r²SCAN+rVV10 run on SrNiCu2 (R3m, No. 160), neutral Vac_Cu center (site 1 of 2), 32-atom cell, from the pure elements finished: defect formation energy = 1.55 eV